Calculated properties

W4Ni (I4/m, no. 87) by r²SCAN => mean density of states in a window of roughly ±0.2 eV centred on E_F 0.816 states/eV per atom
MnAu3Ga (P21/m), spins alternating (010) planes by TASK => mean density of states in a window of roughly ±0.2 eV centred on E_F 0.249 states/eV per atom, max. atomic spin moment m_s 4.327 μB
Sc2Rh4CdAl (P4/mmm, no. 123), on the lattice of Sc2Rh4TlAl by rev-vdW-DF2 => mean density of states in a window of roughly ±0.2 eV centred on E_F 0.334 states/eV per atom
TaNbCr2Mo2 (Imm2, no. 44) by v2-sregTM => mean density of states in a window of roughly ±0.2 eV centred on E_F 1.078 states/eV per atom
CrAs2 (C2/m, no. 12) by GGA-PBEsol => mean density of states in a window of roughly ±0.2 eV centred on E_F 0.454 states/eV per atom
Ta2HfSiC4 (P3m1, no. 156) by N12-SX => mean density of states in a window of roughly ±0.2 eV centred on E_F 0.250 states/eV per atom
P (R-3m, no. 166) by r²SCAN+D3(BJ) => mean density of states in a window of roughly ±0.2 eV centred on E_F 0.123 states/eV per atom
Au4Ni (I4/mmm, no. 139), on the lattice of Pd4Ni by r²SCAN => mean density of states in a window of roughly ±0.2 eV centred on E_F 0.437 states/eV per atom
Sc2AuS (Cmcm, no. 63) by GGA-PBEsol => mean density of states in a window of roughly ±0.2 eV centred on E_F 0.544 states/eV per atom
Nb3S (Pm-3n) by HSE => mean density of states in a window of roughly ±0.2 eV centred on E_F 0.494 states/eV per atom
Sc3Ru2Ga (P4/mmm, no. 123), +2% biaxial strain in the (001) plane by TM => mean density of states in a window of roughly ±0.2 eV centred on E_F 0.501 states/eV per atom, E_strain 8.880 meV atom⁻¹, direction-averaged in-plane stress σ_ip (positive for tension) 4.136 GPa
Zr2TaGe6 (C222) by GGA-PBEsol => mean density of states in a window of roughly ±0.2 eV centred on E_F 0.304 states/eV per atom
V4AuAlB2 (P-6m2, no. 187) by LDA => mean density of states in a window of roughly ±0.2 eV centred on E_F 0.471 states/eV per atom
CoNi2Al3 (P-3m1, no. 164) by HSE => mean density of states in a window of roughly ±0.2 eV centred on E_F 0.493 states/eV per atom, C11 300.4 GPa, C12 145.3 GPa, C13 94.72 GPa, C33 350.9 GPa, C44 2.34 GPa
ZnRhSi2 (P4/nmm, no. 129), +1.5% uniaxial strain along [010] by mBEEF => mean density of states in a window of roughly ±0.2 eV centred on E_F 0.283 states/eV per atom
KFeO3 (Pm-3m, no. 221), on the lattice of KOsO3 by LDA (VWN) => mean density of states in a window of roughly ±0.2 eV centred on E_F 0.389 states/eV per atom, DOS spin polarization near E_F -50.49 %, max. atomic spin moment m_s 2.633 μB
SrCoCuZn (R3m, no. 160), on the lattice of SrPdCuZn by HSE => mean density of states in a window of roughly ±0.2 eV centred on E_F 0.480 states/eV per atom, DOS spin polarization near E_F -22.36 %, max. atomic spin moment m_s 1.993 μB
Ga3AlPSb3 (R3m, no. 160), +1% biaxial strain in the (0001) plane, other dimensions held by r²SCAN => mean density of states in a window of roughly ±0.2 eV centred on E_F 0.034 states/eV per atom, E_strain 2.231 meV atom⁻¹, direction-averaged in-plane stress σ_ip (positive for tension) 1.379 GPa
Ta5V2 (R-3m) by SCAN => mean density of states in a window of roughly ±0.2 eV centred on E_F 1.450 states/eV per atom
V3B4 (Immm), +1.5% uniaxial strain along [001] by GGA-PBEsol => mean density of states in a window of roughly ±0.2 eV centred on E_F 0.408 states/eV per atom, E_strain 3.622 meV atom⁻¹, uniaxial stress (tension positive) 9.061 GPa
Rh3P2 (P-4m2, no. 115) by HSEsol+SOC => mean density of states in a window of roughly ±0.2 eV centred on E_F 0.346 states/eV per atom
ordered Ge0.5Si0.5C (R3m, no. 160) by r²SCAN+rVV10 => mean density of states in a window of roughly ±0.2 eV centred on E_F 0.161 states/eV per atom
ScHf5N4 (C2/m, no. 12) by TM => mean density of states in a window of roughly ±0.2 eV centred on E_F 0.418 states/eV per atom
Y2TiFe3Ge4 (C222, no. 21), on the lattice of Y2MnFe3Ge4 by r²SCAN => mean density of states in a window of roughly ±0.2 eV centred on E_F 0.389 states/eV per atom, DOS spin polarization near E_F -7.62 %, max. atomic spin moment m_s 2.543 μB